Calculated properties

crystal  symmetry  theory  remark  energy of formation [eV/atom]
GaAlAsBi  I212121, no. 24  PET-OMAD-S (machine-learned potential)  -  -0.1
Al2SeS  R3m  PBE+D3(BJ)  -  -0.8
RuIr  P-6m2, no. 187  DFT-PBE  -  0.0
Cs2Ba2Cl3Br3  Pmm2, no. 25  optB88-vdW  doubtful: it includes the strain energy of another functional's geometry  -2.4
MgCaO2  Pmn21  r2SCAN+rVV10  doubtful: it includes the strain energy of another functional's geometry  -3.0
Pb2HfZrO6  Fm-3m  SevenNet-l3i5 (machine-learned potential)  -  -2.5
In3PAsSb  Imm2, no. 44  WC  -  -0.1
Hf3TiO8  Pmm2, no. 25  DFT (LDA)  -  -3.8